α-Al2O3, technetium-on-aluminum substitution, charge +2, spin 1, about C1 symmetry, nucleus: Al with 6 O at 1.84 to 1.96 Å, 3.32 Å from the atom with the most spin; DD-PBE0 on HSE06 geometries; ²⁷Al quadrupolar coupling constant: -2.32 MHz; site spin magnetisation (Voronoi-cell integration): 0.006 electrons
Al1 N1, scandium–titanium defect pair (Sc_Al–Ti_Al), charge 0, spin 1/2, about Cs symmetry, nucleus: Al with 4 N at 1.87 to 1.90 Å, 3.16 Å from the atom with the most spin, mean of 2 alike; DFT-HSE06; ²⁷Al quadrupolar coupling constant: 1.78 MHz; asymmetry parameter η: 0.67; site spin magnetisation (Voronoi-cell integration): 0.004 electrons; local s-channel spin population (PAW-sphere projection): 0.002 electrons; integrated p spin density inside the atomic PAW sphere: 0.002 electrons